Computed values

* tetragonal TiPbO₃ (space group P4mm, no. 99), P dopant on a Ti site (P_Ti): HSE06 hybrid DFT (remark: this method missed its lab check) upper limit of the stable charge-state range 1 e, q_min (lowest stable charge state) -1 e
* zinc-blende InP (space group F-43m, no. 216), interstitial Si (Siᵢ): HSE06 hybrid DFT (remark: a lower state may be missing; a charge may not be stable; the guest may have taken a host atom's site; a further charge may be stable; this method missed its lab check) upper limit of the stable charge-state range 4 e